Calculated properties

formula	symmetry	system	theory	remark	result
Tl₂CoSnTe₄	I-42m, #121	-	PBEsol+DMFT	-	largest screened d-shell local moment in the paramagnetic phase 2.849 μB; largest instantaneous d-shell moment m_inst 2.890 μB
La4RuAu3	Pmm2	-	PBEsol+DMFT	-	largest screened d-shell local moment in the paramagnetic phase 0.100 μB; largest instantaneous d-shell moment m_inst 1.478 μB; quasiparticle mass enhancement 1.029
Hf₂FePdP₂	P-4m2, #115	-	PBEsol+DMFT	-	largest screened d-shell local moment in the paramagnetic phase 0.000 μB; largest instantaneous d-shell moment m_inst 1.628 μB
Ni8Al2P	Immm	-	PBEsol+DMFT	-	largest screened d-shell local moment in the paramagnetic phase 0.110 μB; largest instantaneous d-shell moment m_inst 1.005 μB; quasiparticle mass enhancement 1.417
Cr₂AuSe₄	Fd-3m, #227	-	PBEsol+DMFT	-	largest screened d-shell local moment in the paramagnetic phase 3.201 μB; largest instantaneous d-shell moment m_inst 3.433 μB
BaIrRhO₆	P312, #149	at 8 GPa	PBEsol+DMFT	-	largest screened d-shell local moment in the paramagnetic phase 0.047 μB; largest instantaneous d-shell moment m_inst 1.279 μB; quasiparticle mass enhancement 1.012
Zr4Co3NiSi4	I-42m	+1% biaxial strain in the (001) plane	PBEsol+DMFT	-	largest screened d-shell local moment in the paramagnetic phase 0.377 μB; largest instantaneous d-shell moment m_inst 1.422 μB; quasiparticle mass enhancement 1.254
Pd₈TeSe	C2, #5	+2% biaxial strain in the (001) plane	PBEsol+DMFT	-	largest screened d-shell local moment in the paramagnetic phase 0.041 μB; largest instantaneous d-shell moment m_inst 0.705 μB; quasiparticle mass enhancement 1.082
Fe3CoNi4	P4/mmm	-	PBEsol+DMFT	-	largest screened d-shell local moment in the paramagnetic phase 2.120 μB; largest instantaneous d-shell moment m_inst 2.532 μB
MnFe₃Pd₃Ni	Pmm2, #25	+1.6% biaxial strain in the (001) plane	PBEsol+DMFT	-	largest screened d-shell local moment in the paramagnetic phase 3.818 μB; largest instantaneous d-shell moment m_inst 3.927 μB
Ca4Co3Ir3Pb2	R-3m	-	PBEsol+DMFT	-	largest screened d-shell local moment in the paramagnetic phase 1.120 μB; largest instantaneous d-shell moment m_inst 1.661 μB; quasiparticle mass enhancement 3.283
Mn₂RuGaN	P4/mmm, #123	-	PBEsol+DMFT	-	largest screened d-shell local moment in the paramagnetic phase 2.760 μB; largest instantaneous d-shell moment m_inst 3.146 μB
NbCo₄Pt	F-43m, #216	+1.5% biaxial strain in the (001) plane	PBEsol+DMFT	-	largest screened d-shell local moment in the paramagnetic phase 0.607 μB; largest instantaneous d-shell moment m_inst 1.741 μB; quasiparticle mass enhancement 1.843
MgZrCoIn	F-43m, #216	on the lattice of MgZrIrIn	PBEsol+DMFT	-	largest screened d-shell local moment in the paramagnetic phase 0.091 μB; largest instantaneous d-shell moment m_inst 1.376 μB
SnTiSSe₃	Pm, #6	-	PBEsol+DMFT	-	largest screened d-shell local moment in the paramagnetic phase 0.049 μB; largest instantaneous d-shell moment m_inst 1.438 μB; quasiparticle mass enhancement 1.022
ZrCo₂Ge₃	I4/mmm, #139	-3% biaxial strain in the (001) plane	PBEsol+DMFT	-	largest screened d-shell local moment in the paramagnetic phase 0.132 μB; largest instantaneous d-shell moment m_inst 1.403 μB; quasiparticle mass enhancement 1.183
Ni₂MnGa	I4/mmm, #139	at 15 GPa	PBEsol+DMFT	-	largest screened d-shell local moment in the paramagnetic phase 3.158 μB; largest instantaneous d-shell moment m_inst 3.386 μB
NbWPd₈	P4/m, #83	-	PBEsol+DMFT	-	largest screened d-shell local moment in the paramagnetic phase 0.138 μB; largest instantaneous d-shell moment m_inst 1.753 μB; quasiparticle mass enhancement 1.060
Co₆PdCu	Pmm2, #25	-	PBEsol+DMFT	-	largest screened d-shell local moment in the paramagnetic phase 0.898 μB; largest instantaneous d-shell moment m_inst 1.649 μB; quasiparticle mass enhancement 2.300
PtNi₃Ge₂	P4mm, #99	-	PBEsol+DMFT	-	largest screened d-shell local moment in the paramagnetic phase 0.032 μB; largest instantaneous d-shell moment m_inst 0.982 μB; quasiparticle mass enhancement 1.218
Na₂AlNiO₄	P2/m, #10	at 4 GPa	PBEsol+DMFT	not the ground state	largest screened d-shell local moment in the paramagnetic phase 0.949 μB; largest instantaneous d-shell moment m_inst 1.365 μB; quasiparticle mass enhancement 3.588
Mo₂WVSe₅Te₃	Pm, #6	at 3 GPa	PBEsol+DMFT	-	largest screened d-shell local moment in the paramagnetic phase 0.358 μB; largest instantaneous d-shell moment m_inst 1.872 μB; quasiparticle mass enhancement 1.182
HfTiSi	P4/nmm, #129	-	PBEsol+DMFT	-	largest screened d-shell local moment in the paramagnetic phase 0.260 μB; largest instantaneous d-shell moment m_inst 1.653 μB; quasiparticle mass enhancement 1.220
Ni₄PtAl₃	P4/mmm, #123	-	PBEsol+DMFT	-	largest screened d-shell local moment in the paramagnetic phase 0.047 μB; largest instantaneous d-shell moment m_inst 0.963 μB; quasiparticle mass enhancement 1.255